Computed values

Q: What does r2SCAN give for ScAgIn in P-62m?
A: The reflectance at 450 nm is 45 %, the reflectance at 550 nm is 53 %, the reflectance at 633 nm is 54 % and the reflectance at 650 nm is 55 %.

Q: What does r2SCAN give for Ge3LiPt4Sr2 in No. 115?
A: The ⟨V_Bader⟩(Li) is 3.3 Å^3, the ⟨V_Bader⟩(Sr) is 17.7 Å^3, the ⟨V_Bader⟩(Pt) is 26.1 Å^3 and the ⟨V_Bader⟩(Ge) is 16.9 Å^3.

Task: estimate the r2SCAN result for In3La3Mg in No. 12.
Answer: La 5d PDOS at E_F (states/eV/La atom) 0.90, La 4f PDOS at E_F (states/eV/La atom) 0.065, In 5s PDOS at E_F (states/eV/In atom) 0.014 and In 5p PDOS at E_F (states/eV/In atom) 0.40

Q: What does r2SCAN+U give for Ba3Mn2RuO9 in R3m?
A: The hydrostatic pressure coefficient of the energy gap is -3.8 meV/GPa, the computed volumetric deformation potential of the energy gap is 0.43 eV, the computed direct band gap deformation potential ∂E_g,dir/∂ln V is 0.53 eV, the relative change in magnetic moment per unit volumetric strain, (dM/M)/(dV/V) is 0.49 and the K is 115 GPa.

Task: estimate the r2SCAN+rVV10 result for gadolinium oxynitrate in No. 39.
Answer: atomic volume 12 A^3/atom

Task: estimate the r2SCAN result for ScHfPd2Al4 in Amm2.
Answer: intraband plasma frequency 3.55 eV, root mean square (RMS) electron velocity on the Fermi surface 6.51 ×10⁵ m/s, resistivity–mean free path product (ρλ) 27.0 ×10⁻¹⁶ Ω m², minimum plasma frequency 1.67 eV, maximum plasma frequency 4.26 eV and ρλ product along the best axis 18.6 ×10⁻¹⁶ Ω m²

Q: What does r2SCAN give for Mo6NbTa5 in No. 71?
A: The Ta 5d PDOS at E_F (states/eV/Ta atom) is 0.36, the Nb 4d PDOS at E_F (states/eV/Nb atom) is 0.36 and the Mo 4d PDOS at E_F (states/eV/Mo atom) is 0.57.

Task: estimate the r2SCAN+rVV10 result for BaI4Yb in No. 10.
Answer: hole effective mass along [010] 48 m_e